Compound & Symmetry & System & Functional & Remark & Change in unrelaxed cleavage energy per Co atom with respect to the pristine crystal [eV] & Critical stress σ$_c$ for rigid cleavage, estimated at the r²SCAN peak-stress opening [GPa] & Peak traction change Δσ$_{max}$/σ$_{max}$,0 relative to the pure crystal (estimated at the r²SCAN peak opening) [%] \\
\hline
elemental ruthenium & P6$_3$/mmc, No. 194 & decohesion at a (0001) layer of cobalt atoms substituting for ruthenium, 7.9 Co atoms/nm² (1 per 2 primitive surface cells), charge-neutral supercell, cleaved between atomic layers 2.13 Å apart & PBEsol on rescaled r2SCAN geometries & not checked against measurements; may be of another magnetic state & -0.23 & 40.1 & -4.7 \\